Simulation summary

crystal & symmetry & case & method & result \\
\hline
Zn$_{2}$Ni$_{3}$Ti & P$\bar{3}$m1, trigonal & - & LDA & formation enthalpy -0.38 eV atom⁻¹ \\
(1 0 0)-oriented Al$_{5}$Ni$_{2}$TaTi$_{2}$ surface & P4/mbm, tetragonal & film thickness 17.2 Å & HSE12s & work function φ 4.06 eV \\
ZnPSeS2 & - & neutral Se-on-S antisite in a sheet, 30-atom cell & HISS & E$_{vac}$ − E$_{VBM}$ 6.75 eV \\
Zr2AgIn & I4/mmm & Ga substituting for In, 1 in 8 & PBEsol & density of states N(E) averaged over approximately E$_{F}$ ± 0.4 eV 0.920 states/eV per atom \\